First-principles data

Rb2CrAgH6 [P-3m1] by r2SCAN meta-GGA => total magnetic moment per atom 0.00 μB per atom
FeO(OH) [I4/m] by r²SCAN+U => total magnetic moment per atom 0.00 μB per atom
Li2Ni6B [P4/mmm] by r2SCAN meta-GGA => total magnetic moment per atom 0.25 μB per atom
PaO2F [Pnma] by r2SCAN meta-GGA => total magnetic moment per atom 0.00 μB per atom
K2Ca8Pb3Bi2 [I4/mmm] by DFT (PBE) => total magnetic moment per atom 0.00 μB per atom
RbHgI3 [P-1] by r2SCAN meta-GGA => total magnetic moment per atom 0.00 μB per atom
CsRuO2 [I-42d] by r2SCAN meta-GGA => total magnetic moment per atom 0.00 μB per atom
Ba2SrWO6 [R3] by r2SCAN meta-GGA => total magnetic moment per atom 0.00 μB per atom
Sr3Mn3Mo2O12 [P1] by r²SCAN+U => total magnetic moment per atom 0.00 μB per atom
GdZnI5 [P4/n] by r²SCAN+rVV10 => total magnetic moment per atom 0.00 μB per atom
Ta2Ir [P63/mmc] by r2SCAN meta-GGA => total magnetic moment per atom 0.00 μB per atom
La2HgGe2 [P4/mbm] by r2SCAN meta-GGA => total magnetic moment per atom 0.00 μB per atom
TaV3C4 [Pm-3m] by r2SCAN meta-GGA => total magnetic moment per atom 0.00 μB per atom
Cs2RuO4 [C2/m] by r²SCAN+rVV10 => total magnetic moment per atom 0.00 μB per atom
Cs2HgSnSe4 [I-42m] by r²SCAN+rVV10 => total magnetic moment per atom 0.00 μB per atom
CsGaCl4 [I-4] by r²SCAN+rVV10 => total magnetic moment per atom 0.00 μB per atom
WTeSe [R3m] by rev-vdW-DF2 => total magnetic moment per atom 0.00 μB per atom
CsHg2Se3 [C2] by r²SCAN+rVV10 => total magnetic moment per atom 0.00 μB per atom
LiMoF4 [I41md] by r2SCAN meta-GGA => total magnetic moment per atom 0.00 μB per atom
MoAl4 [C2] by r2SCAN meta-GGA => total magnetic moment per atom 0.00 μB per atom
SrBeO2 [I-42d] by DFT (PBE) => total magnetic moment per atom 0.00 μB per atom
Cs2VO2(AsO4) [Pmc21] by DFT-LDA => total magnetic moment per atom 0.00 μB per atom
CuC2NH2I [P-1] by r²SCAN+rVV10 => total magnetic moment per atom 0.00 μB per atom
K3Ag3P2 [R-3m] by HSE06 hybrid DFT => total magnetic moment per atom 0.00 μB per atom
TlLuO2 [P-3m1] by HSE06+D3 => total magnetic moment per atom 0.00 μB per atom
Sr2Ge [Fm-3m] by r²SCAN+rVV10 => total magnetic moment per atom 0.00 μB per atom
Fe4IrAl8 [I4/mmm] by r2SCAN meta-GGA => total magnetic moment per atom 0.00 μB per atom
CsC3N3Se3 [C2/c] by r²SCAN+rVV10 => total magnetic moment per atom 0.00 μB per atom
AgAlSiS4 [I-4] by DFT (PBE) => total magnetic moment per atom 0.00 μB per atom
α-La2S3 by r2SCAN meta-GGA => total magnetic moment per atom 0.00 μB per atom
Li2CoAlO4 [R-3m] by r2SCAN meta-GGA => total magnetic moment per atom 0.00 μB per atom
MnCr2O5 [C2/c] by r²SCAN+U => total magnetic moment per atom 0.00 μB per atom